| crystal | space group | case | method | remark | result |
|---|---|---|---|---|---|
| rhombohedral ordered AlP₀.₇₅As₀.₂₅(112̄0) surface | R3m, #160 | 9.8 Å film | PBE | - | conduction band minimum below the vacuum level 4.62 eV |
| In2GaAlO6 | P-6m2 | Pb substituting for In, 1 in 6 | PBE | doubtful: the moment doesn't fit the electron count, so bands are partly filled on this k-mesh | M_tot per cell 0.885 μB; maximum local spin moment 0.136 μB |
| PtAu | P-6m2 | Hg substituting for Au, 1 in 18 | PBEsol | - | lattice parameter a 2.783 Å; unit-cell edge length c 4.786 Å; average of the 12 shortest interatomic distances from the doping site 2.842 Å; ΔV/V (per-atom volumes) 0.303 % |
| In2Ga3Sb5 | Cm | neutral Ga interstitial, 30-atom cell | PBEsol | doubtful: it relaxed to a cell whose proportions differ from the given one's by over 8% | density of electronic states g(E) within roughly 0.4 eV on either side of the Fermi level 0.206 states/eV per atom |
| VMoN2 | P-6m2 | (11-20) surface, 5.7 Å film | PBEsol | - | γ_surf 2.41 J/m^2 |
| rutile MgF₂(001) surface | - | 6.2 Å film | PBE | - | ionization potential 8.30 eV |
| Ag | - | (111) film, about 7 Å thick, with Co for the outermost Ag | PBE | - | theoretical electronic band gap 0.00 eV |
| cubic Sc₂PtZn(110) surface | Fm3̄m, #225 | 9.3 Å film | PBE | - | theoretical electronic band gap 0.00 eV |
| MoS₂ | - | sheet | PBE | - | conduction band minimum below the vacuum level 4.17 eV |
| Ti | - | (001) film, about 12 Å thick, with Ag for the outermost Ti | PBEsol | - | work function Φ 3.81 eV |
| monoclinic TaNbO₅ | Cm, #8 | point defect Hᵢ×, 28-atom cell, from the pure elements | MACE-MPA-0 (machine-learned potential) | - | defect formation energy -0.38 eV |
| CsCl-type TlI | Pm3̄m, #221 | point defect Va_I×, 32-atom cell, I-rich | LDA | - | defect formation energy 2.47 eV |